Simulation summary

compound & space group & case & method & remark & result \\
\hline
Fe₃RuPtNi & P4mm & - & SevenNet-l3i5 (machine-learned potential) & not the ground state & mean atomic volume 12.7 Å³ per atom \\
Cu2SnPd & P-6m2 & - & PET-OMat-S (machine-learned potential) & - & wavenumber of the lowest-lying optical phonon at the Brillouin zone centre (negative if imaginary) 82.94 cm⁻¹ \\
ScAlO₃ & R3c & +1% biaxial strain parallel to (0001) & MACE-MPA-0 (machine-learned potential) & - & strain energy 2.837 meV atom⁻¹; average in-plane normal stress (+ tensile, − compressive) 4.492 GPa \\
SnGeSeTe & - & sheet, +0.8% uniaxial strain in its plane, at right angles to a shortest lattice vector & HSE06@PBE & doubtful: the step to a band edge, which was taken from another method's bands, may not hold here & calculated energy gap 0.84 eV \\